{"formula": "orthorhombic Ba2AgZn2", "sg": "#38", "xc": "r2SCAN", "Ba 5d partial density of states at the Fermi level per eV per Ba atom": 0.88, "Ag 4d partial density of states at the Fermi level per eV per Ag atom": 0.027, "Zn 3d partial density of states at the Fermi level per eV per Zn atom": 0.004}
{"formula": "tetragonal CsLiMgS2", "sg": "#119", "xc": "r2SCAN+rVV10", "K/G": 1.52, "longitudinal wave speed c_L [km/s]": 4.32, "shear wave velocity [km/s]": 2.56, "Debye-averaged speed of sound [km/s]": 2.83, "θ_Debye [K]": 291, "minimum lattice thermal conductivity [W/m-K]": 0.62}
{"formula": "rock salt terbium monoarsenide", "xc": "r2SCAN", "remark": "metallic, and in good metals electrons carry most of the heat", "electronic contribution to the thermal conductivity at 300 K (Wiedemann–Franz law) [W/m-K]": 23, "K/G": 1.42, "longitudinal wave speed c_L [km/s]": 4.53, "shear wave velocity [km/s]": 2.73, "Debye-averaged speed of sound [km/s]": 3.02, "θ_Debye [K]": 308, "minimum lattice thermal conductivity [W/m-K]": 0.65}
{"formula": "hexagonal La2NiPdSb2", "sg": "#187", "xc": "HSE06", "calculated SOC-corrected band gap [eV]": 0.00}
{"formula": "orthorhombic Y2RhAuAl4", "sg": "#38", "xc": "r2SCAN", "interband contribution to ε_2 at 3 eV": 12, "interband contribution to ε_2 at 5 eV": 9.1}
{"formula": "hexagonal Rb2PdF6", "sg": "#186", "xc": "r2SCAN", "shear modulus [GPa]": 12.5, "Young's modulus (Y) [GPa]": 32.1, "transverse contraction ratio": 0.28, "mass per unit volume [g cm⁻³]": 4.35, "inverse volume compressibility [GPa]": 24.7, "universal elastic anisotropy (A_U)": 0.04}
{"formula": "monoclinic Tl3La2USe6", "sg": "#12", "xc": "r2SCAN+rVV10", "formation energy relative to the convex hull [meV/atom]": 19, "cohesive energy [eV per atom]": 4.64, "mass per unit volume [g cm⁻³]": 7.11, "formation energy per atom including spin-orbit coupling [eV per atom]": -1.448}
{"formula": "cubic ScPtAs", "sg": "#216", "xc": "r2SCAN", "α_s (opaque sample) [%]": 57, "daylight transmittance of a 10 nm film [%]": 25, "⟨ε_2^inter⟩ (800–2500 nm)": 7.2}
{"formula": "tetragonal Ti2Mn2IrPtAl2", "sg": "#115", "xc": "r2SCAN", "logarithmic derivative of the magnetic moment with respect to volume": 0.95, "inverse volume compressibility [GPa]": 180}
{"formula": "monoclinic CsAgBe2F6", "sg": "#15", "xc": "r2SCAN shifted to the HSE06 gap", "RI (589 nm, ⊥ bc plane)": 1.47, "n (E ∥ b, λ = 589 nm)": 1.48, "refractive index along the c axis at 589 nm": 1.49}
{"formula": "orthorhombic Ce2NiPuS5", "sg": "#36", "xc": "r2SCAN", "Ce 5d electron count per atom (filled states)": 1.8, "Ce 4f electron count per atom (filled states)": 1.2, "Ce 4f-band center vs. E_F (occupied states) [eV]": -0.46, "Ni 3d electron count per atom (filled states)": 8.7, "Ni 3d-band center vs. E_F (occupied states) [eV]": -1.84, "Pu 6d electron count per atom (filled states)": 2.2}
{"formula": "tetragonal HfRh4Zn2Sn", "sg": "#123", "xc": "r2SCAN", "calculated SOC-corrected band gap [eV]": 0.00}